Calculated properties

[HSE06 on r²SCAN+rVV10 geometries] layered hexagonal (held flat) Al0.75Sc0.25N with La on 16.7% of the cation sites, clamped to the wurtzite phase's (0001) plane at -1% biaxial strain, one quasi-random Al28Sc12La8N48 cell (remark: not checked against measurements): energy relative to the wurtzite film = 347.9 meV per formula unit